Calculated properties

| Crystal | Space group | Method | Result |
|---|---|---|---|
| Nb6SbTe | Pm-3 | r²SCAN | orbital-resolved DOS at E_F for Nb 4d (eV⁻¹ per Nb atom) 0.50; orbital-resolved DOS at E_F for Sb 5s (eV⁻¹ per Sb atom) 0.006; orbital-resolved DOS at E_F for Sb 5p (eV⁻¹ per Sb atom) 0.053; orbital-resolved DOS at E_F for Te 5s (eV⁻¹ per Te atom) 0.009; orbital-resolved DOS at E_F for Te 5p (eV⁻¹ per Te atom) 0.050 |
| Mg2PdPt | Cmmm | r²SCAN | orbital-resolved DOS at E_F for Pd 4d (eV⁻¹ per Pd atom) 0.092; orbital-resolved DOS at E_F for Pt 5d (eV⁻¹ per Pt atom) 0.095 |
| Ti3PtC2 | P63/mmc | r²SCAN | orbital-resolved DOS at E_F for Ti 3d (eV⁻¹ per Ti atom) 0.74; orbital-resolved DOS at E_F for Pt 5d (eV⁻¹ per Pt atom) 0.32; orbital-resolved DOS at E_F for C 2p (eV⁻¹ per C atom) 0.099 |
| In3ZrSe6 | P21/m | r2SCAN+rVV10 | orbital-resolved DOS at E_F for In 5s (eV⁻¹ per In atom) 0.050; orbital-resolved DOS at E_F for In 5p (eV⁻¹ per In atom) 0.057; orbital-resolved DOS at E_F for Zr 4d (eV⁻¹ per Zr atom) 0.10; orbital-resolved DOS at E_F for Se 4p (eV⁻¹ per Se atom) 0.29 |
| Sc4Co3Ir | Pmmm | r²SCAN | orbital-resolved DOS at E_F for Sc 3d (eV⁻¹ per Sc atom) 0.20; orbital-resolved DOS at E_F for Co 3d (eV⁻¹ per Co atom) 0.13; orbital-resolved DOS at E_F for Ir 5d (eV⁻¹ per Ir atom) 0.064 |
| ZnNi2O3(O2) | C2/m | r2SCAN+U | orbital-resolved DOS at E_F for Zn 3d (eV⁻¹ per Zn atom) 0.018; orbital-resolved DOS at E_F for Ni 3d (eV⁻¹ per Ni atom) 0.17; orbital-resolved DOS at E_F for O 2p (eV⁻¹ per O atom) 0.14 |
| L10 PtCd | - | r²SCAN | orbital-resolved DOS at E_F for Pt 5d (eV⁻¹ per Pt atom) 0.21; orbital-resolved DOS at E_F for Cd 4d (eV⁻¹ per Cd atom) 0.009 |
| ScZrSb | I4/mmm | r²SCAN | orbital-resolved DOS at E_F for Sc 3d (eV⁻¹ per Sc atom) 1.44; orbital-resolved DOS at E_F for Zr 4d (eV⁻¹ per Zr atom) 1.21; orbital-resolved DOS at E_F for Sb 5s (eV⁻¹ per Sb atom) 0.013; orbital-resolved DOS at E_F for Sb 5p (eV⁻¹ per Sb atom) 0.10 |
| Mg2Pd5P | Pbam | r²SCAN | orbital-resolved DOS at E_F for Pd 4d (eV⁻¹ per Pd atom) 0.27; orbital-resolved DOS at E_F for P 3p (eV⁻¹ per P atom) 0.43 |
| Sc2Ni2Zn3 | C2/m | r²SCAN | orbital-resolved DOS at E_F for Sc 3d (eV⁻¹ per Sc atom) 0.83; orbital-resolved DOS at E_F for Ni 3d (eV⁻¹ per Ni atom) 0.38; orbital-resolved DOS at E_F for Zn 3d (eV⁻¹ per Zn atom) 0.010 |
| V7W | R-3m | r²SCAN | orbital-resolved DOS at E_F for V 3d (eV⁻¹ per V atom) 1.08; orbital-resolved DOS at E_F for W 5d (eV⁻¹ per W atom) 0.49 |
| Li2Si | R-3m | r²SCAN | orbital-resolved DOS at E_F for Si 3p (eV⁻¹ per Si atom) 0.42 |
| Ti3Ni2Pd2As4 | Pm | r²SCAN | orbital-resolved DOS at E_F for Ti 3d (eV⁻¹ per Ti atom) 0.43; orbital-resolved DOS at E_F for Ni 3d (eV⁻¹ per Ni atom) 0.18; orbital-resolved DOS at E_F for Pd 4d (eV⁻¹ per Pd atom) 0.094; orbital-resolved DOS at E_F for As 4s (eV⁻¹ per As atom) 0.004; orbital-resolved DOS at E_F for As 4p (eV⁻¹ per As atom) 0.073 |
| Ta2NbMn | P4/mmm | r²SCAN | orbital-resolved DOS at E_F for Ta 5d (eV⁻¹ per Ta atom) 0.49; orbital-resolved DOS at E_F for Nb 4d (eV⁻¹ per Nb atom) 0.71; orbital-resolved DOS at E_F for Mn 3d (eV⁻¹ per Mn atom) 0.46 |
| BaMg2RuGa | P4/mmm | r²SCAN | orbital-resolved DOS at E_F for Ba 5d (eV⁻¹ per Ba atom) 0.56; orbital-resolved DOS at E_F for Ru 4d (eV⁻¹ per Ru atom) 0.37; orbital-resolved DOS at E_F for Ga 4s (eV⁻¹ per Ga atom) 0.014; orbital-resolved DOS at E_F for Ga 4p (eV⁻¹ per Ga atom) 0.66 |
| MoMnPt14 | P4/mmm | r²SCAN | orbital-resolved DOS at E_F for Mo 4d (eV⁻¹ per Mo atom) 1.20; orbital-resolved DOS at E_F for Mn 3d (eV⁻¹ per Mn atom) 0.29; orbital-resolved DOS at E_F for Pt 5d (eV⁻¹ per Pt atom) 1.02 |
| NbNi5Cu2 | I4/mmm | r²SCAN | orbital-resolved DOS at E_F for Nb 4d (eV⁻¹ per Nb atom) 0.41; orbital-resolved DOS at E_F for Ni 3d (eV⁻¹ per Ni atom) 0.40; orbital-resolved DOS at E_F for Cu 3d (eV⁻¹ per Cu atom) 0.17 |
| La2Ir5Cu5 | Pmmm | r²SCAN | orbital-resolved DOS at E_F for La 5d (eV⁻¹ per La atom) 0.18; orbital-resolved DOS at E_F for La 4f (eV⁻¹ per La atom) 0.045; orbital-resolved DOS at E_F for Ir 5d (eV⁻¹ per Ir atom) 0.89; orbital-resolved DOS at E_F for Cu 3d (eV⁻¹ per Cu atom) 0.19 |
| K2PuHfS4 | P2/m | r²SCAN | orbital-resolved DOS at E_F for Pu 6d (eV⁻¹ per Pu atom) 0.27; orbital-resolved DOS at E_F for Pu 5f (eV⁻¹ per Pu atom) 1.73; orbital-resolved DOS at E_F for Hf 5d (eV⁻¹ per Hf atom) 0.71; orbital-resolved DOS at E_F for S 3p (eV⁻¹ per S atom) 0.043 |
| FeTaNb2Se10 | Pm | r2SCAN+rVV10 | orbital-resolved DOS at E_F for Fe 3d (eV⁻¹ per Fe atom) 0.64; orbital-resolved DOS at E_F for Ta 5d (eV⁻¹ per Ta atom) 0.26; orbital-resolved DOS at E_F for Nb 4d (eV⁻¹ per Nb atom) 0.55; orbital-resolved DOS at E_F for Se 4p (eV⁻¹ per Se atom) 0.19 |
| Rh2Ga9 | P21/c | r²SCAN | orbital-resolved DOS at E_F for Rh 4d (eV⁻¹ per Rh atom) 0.19; orbital-resolved DOS at E_F for Ga 4s (eV⁻¹ per Ga atom) 0.049; orbital-resolved DOS at E_F for Ga 4p (eV⁻¹ per Ga atom) 0.17 |
| La2Rh5Ge4 | Fmmm | r²SCAN | orbital-resolved DOS at E_F for La 5d (eV⁻¹ per La atom) 0.62; orbital-resolved DOS at E_F for La 4f (eV⁻¹ per La atom) 0.092; orbital-resolved DOS at E_F for Rh 4d (eV⁻¹ per Rh atom) 0.37; orbital-resolved DOS at E_F for Ge 4s (eV⁻¹ per Ge atom) 0.036; orbital-resolved DOS at E_F for Ge 4p (eV⁻¹ per Ge atom) 0.36 |
| Sr2CuAg | Amm2 | r²SCAN | orbital-resolved DOS at E_F for Sr 4d (eV⁻¹ per Sr atom) 0.69; orbital-resolved DOS at E_F for Cu 3d (eV⁻¹ per Cu atom) 0.055; orbital-resolved DOS at E_F for Ag 4d (eV⁻¹ per Ag atom) 0.032 |
| Zr2CuP | Amm2 | r²SCAN | orbital-resolved DOS at E_F for Zr 4d (eV⁻¹ per Zr atom) 0.85; orbital-resolved DOS at E_F for Cu 3d (eV⁻¹ per Cu atom) 0.14; orbital-resolved DOS at E_F for P 3p (eV⁻¹ per P atom) 0.048 |